Computed values

crystal  symmetry  functional  average volume per atom [Å^3/atom]
Cu2ZnTiS4  #121  r2SCAN  18.8